a-SiO₂ (4.1 OH/nm²), band of the N-C stretch of CH3 bonded to N (mixed with the skeletal bend at Hf bonded to three N and O; N-C stretch of CH2 bonded to C and N; the higher in wavenumber of 2 such; 2 modes per cell) at the reacting site before the step O-H* + O-Hf(NEtMe)3* → (O)2Hf(NEtMe)2* + HNEtMe (earlier: Hf(NEtMe)4 binds at O-H and loses NEtMe as HNEtMe), lateral cell size 1.5 nm² by DFT-PBEsol (remark: such values missed their lab check in r2SCAN+rVV10; one small patch, and a learned potential made the glass) -> intensity-weighted band centre (harmonic) 1131 cm⁻¹
diamond cubic Si (Fd-3m), B on Si's site next to interstitial C, charge 0, C2v symmetry, local vibrational mode: the 2nd highest of 4 by PBEsol at r2SCAN's lattice -> vibrational wavenumber in the harmonic approximation using a cell with 64 sites and a single k point 807 cm⁻¹